Within r²SCAN+rVV10, Al+V co-substituted HfO2 with the tetragonal P42/nmc structure (cation-site fractions: 9.38% Al, 9.38% V) (fully relaxed Hf26Al3V3O64 supercell, one special quasi-random structure) (remark: the tetragonal cell is distorted, and is tetragonal only on average) is found to have an average dynamical charge of Al, Born (transverse) of 3.22 e, an average dynamical charge of Hf, Born (transverse) of 5.22 e, an average dynamical charge of V, Born (transverse) of 5.34 e and an average dynamical charge of O, Born (transverse) of -2.52 e.